First-principles data

C6GeSi6Sn in Cm was studied in MS-B86bl, where its density of states within about 0.4 eV of the Fermi level equals 0.075 states/eV per atom. Within HSE06, a neutral Al vacancy (V_Al) in AlMgY2 in P4/mmm (calculated in a cell of 32 atoms) is found to have a density of states within about 0.4 eV of the Fermi level of 0.636 states/eV per atom. Within OFR2, substitutional Si on the In site (Si_In) (site 1 of 2) in indium monoantimonide-IV in Cmcm (1 out of 12) is found to have a density of states within about 0.4 eV of the Fermi level of 0.419 states/eV per atom. AsSe5Y6 in C2/m was studied in HSEsol, where its density of states within about 0.4 eV of the Fermi level equals 0.379 states/eV per atom. Substitutional Ta on the Mo site (Ta_Mo) in beta-molybdenum digermanide (1 out of 9) was studied in AM05, where its density of states within about 0.4 eV of the Fermi level equals 0.290 states/eV per atom. Within LDA, CrMoV2 in Fm-3m is found to have a density of states within about 0.4 eV of the Fermi level of 0.983 states/eV per atom. Ag12Zn3Al in P4/mmm was studied in r2SCAN, where its density of states within about 0.4 eV of the Fermi level equals 0.283 states/eV per atom. Within HSE06, substitutional P on the Se site (P_Se) (next to 1 Ti and 2 W) in MoSe8TiW2 in Pmm2 (1 out of 16) (remark: doubtful: the average over energy may be far from the value at the Fermi level itself, and can even change the other way) is found to have a density of states within about 0.4 eV of the Fermi level of 0.210 states/eV per atom.